DFT results

* aqueous cleavage of the Si-O bond of Si(CH3)3-OSi(OH)3 (a cluster model of a silylated oxide or low-k film) by OH⁻ with N(CH3)4⁺, 3 more waters included explicitly, 1 mol dm⁻³ etchant with its components already associated, proceeds associatively: ωB97M-V/SMD//B3LYP-D4 (remark: this method missed its lab check; the change with temperature is unreliable) activation free energy at 80 °C (largest rise from the reactants or any earlier minimum) 84.0 kJ mol⁻¹, decadic logarithm of the Eyring–Polanyi rate per bond in s⁻¹ at 80 °C with the pre-formed etchant complex at 1 mol dm⁻³ 0.4
* hydrolysis of the Sc–O bond in the Sc2O3 cluster model ScF2(H2O)-OSc(OH)2(H2O) by H2O in aqueous solution, model with 3 extra explicit waters, bond hydrolysis in pure water: ωB97M-V/SMD//B3LYP-D4 (remark: this method missed its lab check; the change with temperature is unreliable; the metal has fewer neighbors than in many solids, so may react far more easily than its film; the metal may hold too few waters; ωB97M-V's barriers on metals are below measured ones; forms with a further bridge, which can be much lower, were left out) activation free energy at 80 °C (largest rise from the reactants or any earlier minimum) 58.0 kJ mol⁻¹, log10 of the per-bond transition state theory rate in s⁻¹ at 80 °C in pure H2O 4.3, activation free energy at 160 °C (largest rise from the reactants or any earlier minimum) 60.2 kJ mol⁻¹, log10 of the per-bond transition state theory rate in s⁻¹ at 160 °C in pure H2O 5.7